Calculated properties

r²SCAN+rVV10 on rev-vdW-DF2 geometries gives an ordered monolayer of the aminosilane C16H37NSi (O-H* + R-SiMe2(NMe2) → O-SiMe2R* + HNMe2, R = dodecyl) on silanol-terminated (101) alpha-cristobalite SiO₂ with 4.9 Q³ Si-OH sites per nm² (2.45 molecules per nm², 2 per cell) (remark: this kind of calculation missed its lab check; such changes were mostly too negative) a work function change upon coating (vacuum level shift, no band bending) of -0.62 eV.